formula & system & functional & smallest bond length between O of the adsorbate and Ir of the surface [Å] & r(C–H) within the adsorbate [Å] & r(C–O) within the adsorbate [Å] & r(O–H) within the adsorbate [Å] \\
\hline
CH3OH coadsorbed with acac on Ir(111) (acac preadsorbed at 1.9 nm⁻²) & 1.61 nm² cell, acac: acetylacetonate & rev-vdW-DF2 & 2.25 & 1.10 & 1.44 & 1.02 \\